* gahnite (ZnAl2O4), +1% uniaxial strain along [110], other dimensions held: r2SCAN E_strained − E_unstrained 1.030 meV per atom, σ (uniaxial, tension positive) 3.827 GPa
* Sr3V2O8 (C2), +1.6% biaxial strain in the (001) plane: PBEsol E_strained − E_unstrained 2.450 meV per atom, average in-plane stress (σ_xx + σ_yy)/2 (tensile > 0) 1.963 GPa
* Cu2 Ta1 (No. 227), +1.6% biaxial strain in the (110) plane, other dimensions held: MACE-MPA-0 (machine-learned potential) E_strained − E_unstrained 7.603 meV per atom, average in-plane stress (σ_xx + σ_yy)/2 (tensile > 0) 5.320 GPa
* C14 TaCo2, +1.5% uniaxial strain along [11-20]: SevenNet-l3i5 (machine-learned potential) E_strained − E_unstrained 1.819 meV per atom, σ (uniaxial, tension positive) 3.056 GPa
* F1 Nb1 O3 Tl2 (No. 107), -1.5% uniaxial strain along [100], other dimensions held: r2SCAN E_strained − E_unstrained 2.428 meV per atom, σ (uniaxial, tension positive) -2.635 GPa
* Ru2 Y3 Zn4 (No. 12), +3% biaxial strain in the (001) plane, other dimensions held: PET-OMat-S (machine-learned potential) E_strained − E_unstrained 19.08 meV per atom, average in-plane stress (σ_xx + σ_yy)/2 (tensile > 0) 4.787 GPa
* Li1 O6 Os1 Sc2 (No. 14), +1.5% biaxial strain in the (001) plane, other dimensions held: MACE-MPA-0 (machine-learned potential) E_strained − E_unstrained 1.164 meV per atom, average in-plane stress (σ_xx + σ_yy)/2 (tensile > 0) 1.647 GPa
* K2 Mn1 S2 (No. 72), +1.5% uniaxial strain along [100], other dimensions held: MACE-MPA-0+D3(BJ) (machine-learned potential) E_strained − E_unstrained 0.678 meV per atom, σ (uniaxial, tension positive) 0.535 GPa
* Si1 Te1 (No. 5), +0.5% uniaxial strain along [100]: r2SCAN+D3(BJ) E_strained − E_unstrained 0.055 meV per atom, σ (uniaxial, tension positive) 0.112 GPa
* S3 Sc4 (No. 65), -4.5% biaxial strain in the (001) plane: PET-OMat-S (machine-learned potential) E_strained − E_unstrained 43.46 meV per atom, average in-plane stress (σ_xx + σ_yy)/2 (tensile > 0) -8.910 GPa
* Sn2 Te3 (No. 166), +3.6% biaxial strain in the (0001) plane, other dimensions held: LDA (remark: doubtful) E_strained − E_unstrained 25.05 meV per atom
* In2 S6 Zr3 (No. 12), -2.25% biaxial strain in the (010) plane: PET-OMAD-S (machine-learned potential) E_strained − E_unstrained 6.920 meV per atom, average in-plane stress (σ_xx + σ_yy)/2 (tensile > 0) -2.265 GPa
* Al3 Ge1 Sc2 Si1 (No. 2), +1.5% biaxial strain in the (001) plane: PET-OMat-S (machine-learned potential) E_strained − E_unstrained 4.359 meV per atom, average in-plane stress (σ_xx + σ_yy)/2 (tensile > 0) 2.554 GPa
* Cu2 Ge1 S3 (No. 44), +4.5% biaxial strain in the (100) plane: PET-OMAD-S (machine-learned potential) E_strained − E_unstrained 29.53 meV per atom, average in-plane stress (σ_xx + σ_yy)/2 (tensile > 0) 5.762 GPa
* ordered WSe1.25S0.75 (No. 8), +0.75% uniaxial strain along [010]: r2SCAN+D3(BJ) E_strained − E_unstrained 0.672 meV per atom, σ (uniaxial, tension positive) 1.532 GPa
* Cd1 Sn1 Te4 Zn2 (No. 82), +0.75% biaxial strain in the (001) plane: PET-MAD-S 1.6 (machine-learned potential) E_strained − E_unstrained 0.353 meV per atom, average in-plane stress (σ_xx + σ_yy)/2 (tensile > 0) 0.226 GPa